DFT results

When the trigonal GaGeO₃ (0001) surface (#162) is calculated with DFT-r2SCAN, the H adsorption energy with the functional used in this calculation is -1.62 eV. When a dilute Tl dopant in monoclinic Hf₂Ti₂N₃ (#12) is calculated with DFT-r2SCAN, the solution energy of Tl on the Hf site is 4.86 eV, the heat of solution of thallium on the hafnium sublattice at the solubility limit is 4.86 eV and the volume change per Tl atom substituting for Hf is 6.1 Å^3. We ran DFT-r2SCAN on tetragonal Ni₂AlSi₃ (#115) and found that its shear elastic modulus is 86 GPa and its Young modulus is 220 GPa. When HfMnSi2 (P1) (no spin) is calculated with DFT-r2SCAN, the ρ is 8.58 g/cm3, the E_coh is 5.24 eV per atom and the DOS at the Fermi level is 0.681 per eV per atom. We ran DFT-r2SCAN on monoclinic Zr₈O₃N (#12) and found that its ΔEf is -1.78 eV per atom. When the hexagonal BiZr₄Te₃ (202̄3) surface (#187) is calculated with r2SCAN+D4, the surface energy is 0.99 J/m^2. We ran DFT-r2SCAN on tetragonal Ba₂YNiPO₃ (#129) and found that its magnetization M is 0.00 μ_B/atom. We ran DFT-r2SCAN on monoclinic Mg₃TiO₂(BO₃)₂ (#11) and found that its ρ is 3.29 g/cm3, its formation energy with respect to competing phases is 102 meV atom⁻¹ and its E_coh is 6.10 eV per atom. In experiments on Mg3TiO2(BO3)2 (warwickite, Pnma), the density is 3.35 g/cm³. We ran r2SCAN+U on orthorhombic PbFe₂O(PO₄)₂ (#26) and found that its magnetization M is 0.00 μ_B/atom. When As on O's site in Y3ScO6 (Ia-3) is calculated with r2SCAN, against HSE06's band edges, the defect luminescence band maximum is 2.55 eV and the classical capture barrier is 1.70 eV. We ran r2SCAN+rVV10 on the monoclinic Pb₆Se₅ (112̄) surface (#12) and found that its surface energy is 0.40 J/m^2. We ran DFT-HSE06 on tetragonal Ag₃SbTe₄ (#121) and found that its calculated min. direct gap is 0.12 eV and its calculated band gap with SOC is 0.00 eV. We ran DFT-r2SCAN on hexagonal Y₄TeS₃ (#194) and found that its atomic volume is 23.0 Å3/atom. We ran DFT-r2SCAN on the triclinic GeV₂O₆ (011̄) surface (#2) and found that its surface energy is 0.47 J/m^2. We ran DFT-HSE06 on orthorhombic AgMg₂InSe₄ (#31) and found that its calculated VBM–CBM gap is 2.26 eV. We ran an estimate of Ce³⁺'s light (r2SCAN+U ΔSCF and a learned potential's force constants) on monoclinic Ca₂P₂S₆ (#14) and found that its estimated Stokes shift for trivalent cerium is 0.37 eV and its estimated FWHM of each of the two Ce³⁺ emission bands at 300 K is 235 meV.